Computed values

formula & space group & system & theory & calculated VBM–CBM gap [eV] \\
\hline
BeZnTe2 & Pmn2_1, orthorhombic & ε_[001] = +2.4%, uniaxial & DFT-HSE06 & 2.72 \\
MoRu4Co & R3, rhombohedral & +0.8% isotropic strain within the (0001) plane & DFT-r2SCAN & 0.00 \\
CdSnPAs & I212121 & -1% biaxial strain in the (100) plane & HISS & 1.18 \\
ScGa2AlN4 & P3m1, trigonal & -1.5% isotropic strain within the (0001) plane & DFT-r2SCAN & 2.99 \\